First-principles data

[DFT-PBEsol] orthorhombic Ta3MoSnP3 (Amm2): wavenumber of the lowest-lying optical phonon at the Brillouin zone centre (negative if imaginary) = 64.83 cm⁻¹
[DFT-PBEsol] orthorhombic K2PdS2 (Cmc2_1): Voigt–Reuss–Hill shear modulus = 14.42 GPa, Hill Young's modulus E_H = 38.18 GPa, Γ-point frequency of the computational cell's topmost phonon branch = 327.1 cm⁻¹, Hill-averaged Poisson ratio = 0.324, longitudinal wave velocity of the polycrystalline aggregate = 4.035 km/s, transverse acoustic velocity v_T in polycrystalline form = 2.059 km/s
[DFT-r2SCAN] monoclinic Na2Cu2ZrSe4 (C2/m), using the Na2Cu2ZrS4 cell parameters: nearest-neighbor distance averaged over all atoms = 2.509 Å, avg. 1NN shell distance (Se site) = 2.624 Å
[DFT-HSE06] monoclinic Nb2CuRh (C2/m): ΔE_f = -0.22 eV per atom
[HSEsol+SOC] monoclinic Ca3Zr2TiN6 (C2/m) (remark: doubtful): electron band mass = 0.30 m_e
[MACE-MPA-0 (machine-learned potential)] orthorhombic Cu2SbTe (Amm2): wavenumber of the lowest-lying optical phonon at the Brillouin zone centre (negative if imaginary) = 63.40 cm⁻¹
[DFT-r2SCAN] rhombohedral BAl6P6As (R3m): calculated minimum direct energy gap = 0.954 eV
[PET-OMat-S (machine-learned potential)] Sc3InN4 (Pm-3m), at 1.5 GPa: isotropic average of the lattice thermal conductivity tensor at 300 K = 15.68 W m⁻¹ K⁻¹, average lattice thermal conductivity of the isotopically pure crystal at 300 K = 15.69 W m⁻¹ K⁻¹
[DFT-PBEsol] cubic BaLaPt4 (F-43m): density of electronic states g(E) within roughly 0.2 eV on either side of the Fermi level = 0.663 states/eV per atom, Voigt–Reuss–Hill shear modulus = 54.55 GPa, Hill Young's modulus E_H = 145.4 GPa, elastic stiffness constant C11 = 205.1 GPa, elastic stiffness constant C12 = 114.4 GPa, elastic stiffness constant C44 = 61.73 GPa
[DFT-r2SCAN] SrAu2Sn2 (P21/m): theoretical density = 9.486 g/cm^3, nearest-neighbor distance averaged over all atoms = 2.864 Å, unit-cell parameter a = 4.794 Å, cell parameter along the b axis = 4.657 Å, c = 11.28 Å, conventional unit-cell parameter β = 92.00 degrees
[DFT-PBEsol] rhombohedral ordered Hg0.5Zn0.5Se (R3m): ΔE_f = -0.41 eV per atom
[PET-MAD-S 1.6 (machine-learned potential)] rhombohedral NaIn2BiI6 (R3): bulk elastic modulus = 13 GPa